First-principles data

a-In–Ga–Zn–O with cation ratio In:Ga:Zn = 1:1:2, 18 In atoms, defect-free, melt-quenched sample 7 by r²SCAN (remark: such values missed their lab check, which had only other elements; a learned potential made the glass) => mean absolute ¹¹⁵In quadrupolar coupling constant C_Q over all sites 205 MHz, ¹¹⁵In QCC C_Q (mean magnitude over the 6 atoms with an oxygen coordination number of 5) 212 MHz, ¹¹⁵In QCC C_Q (mean magnitude over the 11 atoms with an oxygen coordination number of 6) 199 MHz
a-In–Ga–Zn–O with cation ratio In:Ga:Zn = 1:1:4, 12 In atoms, defect-free, melt-quenched sample 6 by r²SCAN (remark: such values missed their lab check, which had only other elements; a learned potential made the glass) => mean absolute ¹¹⁵In quadrupolar coupling constant C_Q over all sites 235 MHz, ¹¹⁵In QCC C_Q (mean magnitude over the 7 atoms with an oxygen coordination number of 5) 225 MHz, ¹¹⁵In QCC C_Q (mean magnitude over the 4 atoms with an oxygen coordination number of 6) 242 MHz